{"formula": "AlSb (F-43m) with O replacing 3.12% of the Sb atoms (5.4×10²⁰ cm⁻³)", "case": "dopants neutral and periodically arranged, cell fixed at undoped r2SCAN+rVV10, Wyckoff site symmetry 3m, no SOC", "xc": "DFT-r2SCAN", "remark": "not checked against measurements", "doping-induced valence-band-edge shift ΔEv for the lowest split component (majority spin) [eV]": -0.121, "spectral weight carried by the lowest level split from the top of the valence band, for majority spin [%]": 14, "doping-induced shift of the second-lowest level of the split valence band edge (majority spin) [eV]": -0.045, "majority-spin spectral weight of the second-lowest VBM sublevel [%]": 58, "ΔE of the third-lowest VBM-derived level on doping, majority spin [eV]": 0.071, "share of spectral weight in the third-lowest sublevel of the split VBM, majority spin [%]": 15}
{"formula": "AlN:As (P63mc, [As] = 1.3×10²¹ cm⁻³, 2.78% of N sites)", "case": "periodic dopants in the neutral charge state, lattice vectors of the r2SCAN-relaxed undoped host, spin-orbit effects omitted", "xc": "TASK on r2SCAN geometries", "remark": "not checked against measurements; the valence band edge is ill-defined", "change in energy with doping of the lowest level arising from valence band edge splitting [eV]": -0.206, "spectral weight in the lowest-energy level arising from valence band edge splitting [%]": 74, "energy shift upon doping of the second-lowest component of the split valence band maximum [eV]": 0.788, "spectral weight in the next-to-lowest level arising from valence band edge splitting [%]": 23}
{"formula": "2H-WS₂ (P63/mmc) with a substitutional Sn_W density of 7.7×10²⁰ cm⁻³ (4.17% of the W sublattice)", "case": "bulk layered host at its undoped r2SCAN+rVV10 lattice constants, regularly spaced neutral dopants, without spin-orbit effects", "xc": "HSE06 on r2SCAN+rVV10 geometries", "remark": "not checked against measurements; its carriers are neither clearly free nor bound; the valence band edge is ill-defined", "change in energy with doping of the lowest level arising from valence band edge splitting [eV]": -0.514, "spectral weight in the lowest-energy level arising from valence band edge splitting [%]": 15, "energy shift upon doping of the second-lowest component of the split valence band maximum [eV]": -0.012, "spectral weight in the next-to-lowest level arising from valence band edge splitting [%]": 75}
{"formula": "In2O3 (Ia-3) with Tl on 1.56% of the In sites (4.8×10²⁰ cm⁻³)", "case": "periodic array of neutral dopants, site beside 6 O, at the undoped r2SCAN lattice, site symmetry 2, no spin-orbit coupling", "xc": "TASK on r2SCAN geometries", "remark": "not checked against measurements; another form is close in energy, and other methods may prefer it", "change in energy with doping of the lowest level arising from valence band edge splitting [eV]": -0.008, "spectral weight in the lowest-energy level arising from valence band edge splitting [%]": 81, "energy shift upon doping of the second-lowest component of the split valence band maximum [eV]": 0.054, "spectral weight in the next-to-lowest level arising from valence band edge splitting [%]": 19}
{"formula": "InAs (F-43m) with F on 3.12% of the As sites (5.6×10²⁰ cm⁻³)", "case": "periodic array of neutral dopants, at the undoped r2SCAN+rVV10 lattice, site symmetry mm2, no spin-orbit coupling", "xc": "LAK on r2SCAN geometries", "remark": "not checked against measurements", "change in energy with doping of the lowest level arising from valence band edge splitting [eV]": -0.098, "spectral weight in the lowest-energy level arising from valence band edge splitting [%]": 57, "energy shift upon doping of the second-lowest component of the split valence band maximum [eV]": -0.009, "spectral weight in the next-to-lowest level arising from valence band edge splitting [%]": 30}
{"formula": "MgZnO₂ (Pmc2₁) with 3.12% W on the Mg site, 6.6×10²⁰ W atoms/cm³", "case": "ordered alloy, periodic neutral dopants, undoped r2SCAN lattice, site symmetry m, no SOC", "xc": "DFT-r2SCAN", "remark": "not checked against measurements; another form is close in energy, and other methods may prefer it", "doping-induced valence-band-edge shift ΔEv for the lowest split component (majority spin) [eV]": -0.087, "spectral weight carried by the lowest level split from the top of the valence band, for majority spin [%]": 31, "doping-induced shift of the second-lowest level of the split valence band edge (majority spin) [eV]": 0.032, "majority-spin spectral weight of the second-lowest VBM sublevel [%]": 57}
{"formula": "anatase TiO2 (I41/amd) with Ge on 6.25% of the Ti sites (1.8×10²¹ cm⁻³)", "case": "periodic array of neutral dopants, at the undoped r2SCAN lattice, no spin-orbit coupling", "xc": "DFT-r2SCAN", "remark": "not checked against measurements", "change in energy with doping of the lowest level arising from valence band edge splitting [eV]": -0.064, "spectral weight in the lowest-energy level arising from valence band edge splitting [%]": 33, "energy shift upon doping of the second-lowest component of the split valence band maximum [eV]": 0.063, "spectral weight in the next-to-lowest level arising from valence band edge splitting [%]": 66}
{"formula": "GaN (P63mc) with Hf on 1.39% of the Ga sites (6.1×10²⁰ cm⁻³)", "case": "periodic array of neutral dopants, at the undoped r2SCAN lattice, no spin-orbit coupling", "xc": "LAK on r2SCAN geometries", "remark": "not checked against measurements", "change in energy with doping of the lowest level arising from valence band edge splitting [eV]": -0.373, "spectral weight in the lowest-energy level arising from valence band edge splitting [%]": 8, "energy shift upon doping of the second-lowest component of the split valence band maximum [eV]": -0.015, "spectral weight in the next-to-lowest level arising from valence band edge splitting [%]": 89}
{"formula": "2H-WS₂ (P63/mmc) with a substitutional Zr_W density of 7.7×10²⁰ cm⁻³ (4.17% of the W sublattice)", "case": "bulk layered host at its undoped r2SCAN+rVV10 lattice constants, regularly spaced neutral dopants, without spin-orbit effects", "xc": "LAK on r2SCAN+rVV10 geometries", "remark": "not checked against measurements; its carriers just fill a band of the ordered array, and might be free in a random alloy", "change in energy with doping of the lowest level arising from valence band edge splitting [eV]": -0.753, "spectral weight in the lowest-energy level arising from valence band edge splitting [%]": 10, "energy shift upon doping of the second-lowest component of the split valence band maximum [eV]": 0.145, "spectral weight in the next-to-lowest level arising from valence band edge splitting [%]": 88}
{"formula": "Mo_Sn-doped Zn₂SnO₄ (P₄₁₂₂) at 12.5% site fraction, 1.5×10²¹ Mo/cm³", "case": "periodic dopants in the neutral charge state, lattice vectors of the r2SCAN-relaxed undoped host, spin-orbit effects omitted", "xc": "LAK on r2SCAN geometries", "remark": "not checked against measurements", "doping-induced valence-band-edge shift ΔEv for the lowest split component (majority spin) [eV]": -0.130, "spectral weight carried by the lowest level split from the top of the valence band, for majority spin [%]": 16, "doping-induced shift of the second-lowest level of the split valence band edge (majority spin) [eV]": 0.010, "majority-spin spectral weight of the second-lowest VBM sublevel [%]": 75}
{"formula": "cubic SrTiO3 (Pm-3m) with Mo on 12.5% of the Ti sites (2.1×10²¹ cm⁻³)", "case": "periodic array of neutral dopants, at the undoped r2SCAN lattice, no spin-orbit coupling", "xc": "LAK on r2SCAN geometries", "remark": "not checked against measurements; its carriers are neither clearly free nor bound", "doping-induced valence-band-edge shift ΔEv for the lowest split component (majority spin) [eV]": -0.226, "spectral weight carried by the lowest level split from the top of the valence band, for majority spin [%]": 18, "doping-induced shift of the second-lowest level of the split valence band edge (majority spin) [eV]": -0.082, "majority-spin spectral weight of the second-lowest VBM sublevel [%]": 81}
{"formula": "crystalline silicon (Fd-3m) doped to 1.5×10²¹ cm⁻³ with substitutional magnesium (3.12 atomic percent)", "case": "periodic dopants in the neutral charge state, lattice vectors of the r2SCAN-relaxed undoped host, spin-orbit effects omitted", "xc": "LAK on r2SCAN geometries", "remark": "not checked against measurements; its carriers are neither clearly free nor bound; the valence band edge is ill-defined", "doping-induced valence-band-edge shift ΔEv for the lowest split component (minority spin) [eV]": -0.600, "spectral weight of the lowest-energy component of the split valence band maximum in the minority-spin channel [%]": 35, "doping-induced shift of the second-lowest level of the split valence band edge (minority spin) [eV]": 0.586, "spectral weight of the second-lowest VBM-derived level (minority spin) [%]": 62}
{"formula": "BP (F-43m) with Mg on 6.25% of the B sites (2.7×10²¹ cm⁻³)", "case": "periodic array of neutral dopants, at the undoped r2SCAN lattice, no spin-orbit coupling", "xc": "DFT-r2SCAN", "remark": "not checked against measurements", "change in energy with doping of the lowest level arising from valence band edge splitting [eV]": -1.122, "spectral weight in the lowest-energy level arising from valence band edge splitting [%]": 26, "energy shift upon doping of the second-lowest component of the split valence band maximum [eV]": 0.538, "spectral weight in the next-to-lowest level arising from valence band edge splitting [%]": 68}
{"formula": "SiGe (F-43m) with a substitutional vanadium concentration of 1.5×10²¹ cm⁻³ (6.25% of the germanium sublattice)", "case": "long-range-ordered alloy, regularly spaced neutral dopants, constrained to the pristine r2SCAN cell, no SO coupling", "xc": "LAK on r2SCAN geometries", "remark": "not checked against measurements", "doping-induced valence-band-edge shift ΔEv for the lowest split component (majority spin) [eV]": -0.241, "spectral weight carried by the lowest level split from the top of the valence band, for majority spin [%]": 79, "doping-induced shift of the second-lowest level of the split valence band edge (majority spin) [eV]": 1.519, "majority-spin spectral weight of the second-lowest VBM sublevel [%]": 9, "ΔE of the third-lowest VBM-derived level on doping, majority spin [eV]": 2.070, "share of spectral weight in the third-lowest sublevel of the split VBM, majority spin [%]": 9}
{"formula": "Ga_Zn-doped Zn₂SnO₄ (P₄₁₂₂) at 6.25% site fraction, 1.5×10²¹ Ga/cm³", "case": "dopants: neutral and periodic, site neighbors: 6 O, lattice: undoped r2SCAN, site symmetry: 2, SOC: off", "xc": "HSE06 on r2SCAN geometries", "remark": "not checked against measurements; another form is close in energy, and other methods may prefer it", "change in energy with doping of the lowest level arising from valence band edge splitting [eV]": -0.369, "spectral weight in the lowest-energy level arising from valence band edge splitting [%]": 14, "energy shift upon doping of the second-lowest component of the split valence band maximum [eV]": -0.051, "spectral weight in the next-to-lowest level arising from valence band edge splitting [%]": 49, "third-lowest valence band edge sublevel shift on doping [eV]": 0.028, "spectral weight of the third-lowest VBM-derived level [%]": 26}
{"formula": "4H-SiC:Te (P63mc, 1.56% of C sites, [Te] = 7.6×10²⁰ cm⁻³)", "case": "ordered neutral dopant array, h-type site with 4 silicon neighbours, undoped r2SCAN cell, mirror (m) site symmetry, no spin-orbit coupling", "xc": "TASK on r2SCAN geometries", "remark": "not checked against measurements; another form is close in energy, and other methods may prefer it; the valence band edge is ill-defined", "change in energy with doping of the lowest level arising from valence band edge splitting [eV]": -0.246, "spectral weight in the lowest-energy level arising from valence band edge splitting [%]": 23, "energy shift upon doping of the second-lowest component of the split valence band maximum [eV]": 0.062, "spectral weight in the next-to-lowest level arising from valence band edge splitting [%]": 44, "third-lowest valence band edge sublevel shift on doping [eV]": 0.293, "spectral weight of the third-lowest VBM-derived level [%]": 24}
{"formula": "InP (F-43m) with Cl replacing 3.12% of the P atoms (6.1×10²⁰ cm⁻³)", "case": "periodic array of neutral dopants, at the undoped r2SCAN+rVV10 lattice, site symmetry m, no spin-orbit coupling", "xc": "TASK on r2SCAN geometries", "remark": "not checked against measurements; the host is distorted throughout the cell", "change in energy with doping of the lowest level arising from valence band edge splitting [eV]": -0.256, "spectral weight in the lowest-energy level arising from valence band edge splitting [%]": 12, "energy shift upon doping of the second-lowest component of the split valence band maximum [eV]": -0.090, "spectral weight in the next-to-lowest level arising from valence band edge splitting [%]": 60, "third-lowest valence band edge sublevel shift on doping [eV]": 0.197, "spectral weight of the third-lowest VBM-derived level [%]": 19}
{"formula": "O-site-doped InGaZnO₄ (R3m, I/(I + O) = 1.56 at.%, N_I = 7.7×10²⁰ cm⁻³)", "case": "Ga–Zn layer-segregated crystal, periodically repeated neutral dopant, site next to 1 Ga and 3 Zn, fixed undoped r2SCAN cell, no spin–orbit coupling", "xc": "TASK on r2SCAN geometries", "remark": "not checked against measurements", "change in energy with doping of the lowest level arising from valence band edge splitting [eV]": -0.243, "spectral weight in the lowest-energy level arising from valence band edge splitting [%]": 14, "energy shift upon doping of the second-lowest component of the split valence band maximum [eV]": -0.033, "spectral weight in the next-to-lowest level arising from valence band edge splitting [%]": 70}
{"formula": "Ge (Fd-3m) with Cd on 0.781% of the Ge sites (3.4×10²⁰ cm⁻³)", "case": "periodic array of neutral dopants, at the undoped r2SCAN lattice, no spin-orbit coupling, conduction band edge taken at L", "xc": "LAK on r2SCAN geometries", "remark": "not checked against measurements; its carriers are neither clearly free nor bound; the valence band edge is ill-defined", "change in energy with doping of the lowest level arising from valence band edge splitting [eV]": -0.336, "spectral weight in the lowest-energy level arising from valence band edge splitting [%]": 28, "energy shift upon doping of the second-lowest component of the split valence band maximum [eV]": 0.224, "spectral weight in the next-to-lowest level arising from valence band edge splitting [%]": 70}
{"formula": "Zn2SnO4 (P4122) with W on 3.12% of the Zn sites (7.7×10²⁰ cm⁻³)", "case": "periodic array of neutral dopants, site beside 6 O, at the undoped r2SCAN lattice, site symmetry 2, no spin-orbit coupling", "xc": "DFT-r2SCAN", "remark": "not checked against measurements", "doping-induced valence-band-edge shift ΔEv for the lowest split component (majority spin) [eV]": -0.238, "spectral weight carried by the lowest level split from the top of the valence band, for majority spin [%]": 7, "doping-induced shift of the second-lowest level of the split valence band edge (majority spin) [eV]": -0.010, "majority-spin spectral weight of the second-lowest VBM sublevel [%]": 82}
{"formula": "selenium-doped cubic BN (space group F-43m), 6.25% N-site substitution, 5.3×10²¹ cm⁻³", "case": "periodic dopants in the neutral charge state, lattice vectors of the r2SCAN-relaxed undoped host, spin-orbit effects omitted", "xc": "HSE06 on r2SCAN geometries", "remark": "not checked against measurements", "change in energy with doping of the lowest level arising from valence band edge splitting [eV]": -1.389, "spectral weight in the lowest-energy level arising from valence band edge splitting [%]": 15, "energy shift upon doping of the second-lowest component of the split valence band maximum [eV]": 0.337, "spectral weight in the next-to-lowest level arising from valence band edge splitting [%]": 81}
{"formula": "Si₃Ge (P-4m2) with a substitutional N concentration of 1.9×10²⁰/cm³ (1.56% of Ge lattice sites)", "case": "ordered alloy, periodic neutral dopants, undoped r2SCAN lattice, site symmetry m, no SOC", "xc": "TASK on r2SCAN geometries", "remark": "not checked against measurements; another form is close in energy, and other methods may prefer it", "doping-induced valence-band-edge shift ΔEv for the lowest split component (majority spin) [eV]": -0.028, "spectral weight carried by the lowest level split from the top of the valence band, for majority spin [%]": 58, "doping-induced shift of the second-lowest level of the split valence band edge (majority spin) [eV]": 0.039, "majority-spin spectral weight of the second-lowest VBM sublevel [%]": 36}
{"formula": "Mo_Sn-doped Zn₂SnO₄ (P₄₁₂₂) at 25% site fraction, 3.1×10²¹ Mo/cm³", "case": "periodic dopants in the neutral charge state, lattice vectors of the r2SCAN-relaxed undoped host, spin-orbit effects omitted", "xc": "TASK on r2SCAN geometries", "remark": "not checked against measurements", "doping-induced valence-band-edge shift ΔEv for the lowest split component (majority spin) [eV]": -0.205, "spectral weight carried by the lowest level split from the top of the valence band, for majority spin [%]": 20, "doping-induced shift of the second-lowest level of the split valence band edge (majority spin) [eV]": 0.024, "majority-spin spectral weight of the second-lowest VBM sublevel [%]": 72}
{"formula": "crystalline InGaZnO₄ (R3m) at a substitutional S doping level of 1.4×10²¹/cm³ (O-site fraction 2.78%)", "case": "Ga and Zn in separate layers, periodic neutral dopants, site beside 1 Ga and 3 Zn, undoped r2SCAN lattice, site symmetry m, no SOC", "xc": "TASK on r2SCAN geometries", "remark": "not checked against measurements; another form is close in energy, and other methods may prefer it", "change in energy with doping of the lowest level arising from valence band edge splitting [eV]": -0.328, "spectral weight in the lowest-energy level arising from valence band edge splitting [%]": 29, "energy shift upon doping of the second-lowest component of the split valence band maximum [eV]": 0.243, "spectral weight in the next-to-lowest level arising from valence band edge splitting [%]": 60}
{"formula": "Zn2SnO4 (P4122) with Zr on 12.5% of the Zn sites (3.1×10²¹ cm⁻³)", "case": "periodic array of neutral dopants, site beside 4 O, at the undoped r2SCAN lattice, site symmetry 1, no spin-orbit coupling", "xc": "TASK on r2SCAN geometries", "remark": "not checked against measurements; the host is distorted throughout the cell; another form is close in energy, and other methods may prefer it", "change in energy with doping of the lowest level arising from valence band edge splitting [eV]": -0.222, "spectral weight in the lowest-energy level arising from valence band edge splitting [%]": 15, "energy shift upon doping of the second-lowest component of the split valence band maximum [eV]": -0.049, "spectral weight in the next-to-lowest level arising from valence band edge splitting [%]": 24, "third-lowest valence band edge sublevel shift on doping [eV]": 0.024, "spectral weight of the third-lowest VBM-derived level [%]": 24}
{"formula": "ZnSe (F-43m) with P replacing 3.12% of the Se atoms (6.9×10²⁰ cm⁻³)", "case": "periodic dopants in the neutral charge state, lattice vectors of the r2SCAN-relaxed undoped host, spin-orbit effects omitted", "xc": "DFT-r2SCAN", "remark": "not checked against measurements", "change in energy with doping of the lowest level arising from valence band edge splitting [eV]": -0.473, "spectral weight in the lowest-energy level arising from valence band edge splitting [%]": 9, "energy shift upon doping of the second-lowest component of the split valence band maximum [eV]": 0.126, "spectral weight in the next-to-lowest level arising from valence band edge splitting [%]": 90}